Computed values

| compound | symmetry | theory | modulus of rigidity (G) [GPa] | tensile modulus [GPa] |
|---|---|---|---|---|
| Sc4CuAg2 | I4/mmm | r²SCAN | 36 | 94 |
| Sc3CuN | Imma | r²SCAN | 67 | 169 |